Computed values

pristine (010) facet of Pnma NiSi (smallest lattice constant b), surface Si atom (bonded to 4 Ni and Si, and to O of the adsorbate; 0.1 Å above the adsorbate-free surface's top heavy atom) beside intact adsorbed COS, 0.89 nm⁻² coverage
functional: r2SCAN ΔSCF on r2SCAN+rVV10 geometries
remark: its lab check passed, but had no case like this; the thin slab distorts; the surface is metastable, as it has a lower form
core-level Si 2p3/2 binding energy (from the Fermi level, calibrated to one measured line): 99.95 eV
core-level Si 2p3/2 binding-energy shift (relative to the substrate's own line): 0.38 eV
initial-state part of the Si 2p3/2 shift (relative to the substrate's own line): 0.30 eV
final-state (screening) part of the Si 2p3/2 shift (relative to the substrate's own line): 0.08 eV

amorphous SiO2 with 4.1 OH per nm², Si atom (in Cl4HOSi2; bonded to O, Cl and Si, and to O of the surface) of the adsorbed product of the step O-Si(SiCl3)Cl2* + H2O → O-Si(SiCl3)Cl(OH)* + HCl (earlier: Si2Cl6 binds at O-H and loses Cl as HCl; SiCl3 = trichlorosilyl), coverage 0.69 per nm²
functional: HSE06 ΔSCF on r2SCAN+rVV10 geometries
remark: its lab check passed, but had no case like this; one small patch, and a learned potential made the glass; the surface is metastable, as it has a lower form; the product may have lower forms
core-level Si 2p3/2 binding energy (from the vacuum level of the adsorbate-free surface, calibrated to one measured line): 108.17 eV
core-level Si 2p3/2 binding-energy shift (relative to the substrate's own line): -0.75 eV

hydrogen-passivated Si(100)-2×1 surface with a single H on every dimer atom, Si atom (in SiH3; bonded to 3 H, and to Si of the surface) of the adsorbed product of the step Si-H* + SiH3(NiPr2) → Si-SiH3* + HNiPr2, 0.85 nm⁻² coverage
functional: HSE06 ΔSCF on r2SCAN+rVV10 geometries
remark: its lab check passed, but had no case like this; the product may have lower forms
core-level Si 2p3/2 binding energy (from the vacuum level of the adsorbate-free surface, calibrated to one measured line): 104.82 eV
core-level Si 2p3/2 binding-energy shift (relative to the substrate's own line): 0.91 eV

adsorbate-free β-Si₃N₄(101̄0), surface Si atom (bonded to 3 N, and to C of the adsorbate; 0.5 Å above the adsorbate-free surface's top heavy atom) beside reacted AlMe2Cl (split into CH3Al (on N), CH3 (on Si) and Cl (on Si)), 0.76 nm⁻² coverage
functional: r2SCAN ΔSCF on r2SCAN+rVV10 geometries
remark: its lab check passed, but had no case like this; other products may be lower
core-level Si 2p3/2 binding energy (from the vacuum level of the adsorbate-free surface, calibrated to one measured line): 107.52 eV
core-level Si 2p3/2 binding-energy shift (relative to the substrate's own line): 0.13 eV
initial-state part of the Si 2p3/2 shift (relative to the substrate's own line): -0.05 eV
final-state (screening) part of the Si 2p3/2 shift (relative to the substrate's own line): 0.18 eV